DFT results

[GGA-PBEsol] Sc₃Al₂N₅ (space group Immm, No. 71), -0.5% biaxial strain in the (001) plane: calculated lowest direct band-gap energy E_dir = 0.939 eV
[HSE] 1T-TiS₂ (space group P3̄m1, No. 164): calculated lowest direct band-gap energy E_dir = 1.097 eV
[LDA] GaB2N3 (space group Fmm2): calculated lowest direct band-gap energy E_dir = 3.476 eV
[HSE06@PBE] t-HfO₂: calculated lowest direct band-gap energy E_dir = 6.629 eV; vs measured: HfO2 (phase not stated): smallest direct gap 5.9 eV
[PBE+D3(BJ)] CsRbFCl (space group P4mm, No. 99): calculated lowest direct band-gap energy E_dir = 4.837 eV
[LDA] TiBi₂S₆ (space group Fdd2, No. 43), +0.75% biaxial strain in the (001) plane (remark: doubtful: it relaxed to a cell whose proportions differ from the given one's by over 8%): calculated lowest direct band-gap energy E_dir = 0.642 eV
[revTPSS] TiWO₅ (space group I4mm, No. 107): calculated lowest direct band-gap energy E_dir = 0.785 eV
[HSE06@PBE] cubic ZnS, +2% uniaxial strain along [111], other dimensions held: calculated lowest direct band-gap energy E_dir = 3.249 eV; vs measured: unstrained ZnS (zinc blende, F-43m): band gap 3.7 eV